Computed values

1. N vacancy near the interface of Si₃N₄ on the polar faces of Al₀.₂₅Ga₀.₇₅N, 1.2 Å into the a-Si₃N₄ layer from interface 1 with the (0001) metal face of Al₀.₂₅Ga₀.₇₅N: HISS (remark: one site in one model; shallow levels aren't counted) lowest-energy charge state with the Fermi level at the Al₀.₂₅Ga₀.₇₅N valence band edge 3 e, most stable defect charge when the Fermi energy is at the bottom of the Al₀.₂₅Ga₀.₇₅N conduction band -1 e
2. Al replacing Si near the interface of SiO₂ on the polar Al₀.₂₅Ga₀.₇₅N surfaces, interface 2 between Al₀.₂₅Ga₀.₇₅N (N face, (0001̄)) and amorphous SiO₂, 1.3 Å into the SiO₂, mixed site with 1 N and 3 O neighbours: HISS (remark: one site in one model; shallow levels aren't counted) lowest-energy charge state with the Fermi level at the Al₀.₂₅Ga₀.₇₅N valence band edge 1 e, most stable defect charge when the Fermi energy is at the bottom of the Al₀.₂₅Ga₀.₇₅N conduction band -1 e
3. O vacancy with 2 N in place of 2 O beside it near the interface of Al2O3 on Al0.25Ga0.75N(0001), 0.8 Å into amorphous Al₂O₃ from interface 1 (Ga face, (0001), of Al₀.₂₅Ga₀.₇₅N): HISS (remark: one site in one model; shallow levels aren't counted) lowest-energy charge state with the Fermi level at the Al₀.₂₅Ga₀.₇₅N valence band edge 4 e, most stable defect charge when the Fermi energy is at the bottom of the Al₀.₂₅Ga₀.₇₅N conduction band -2 e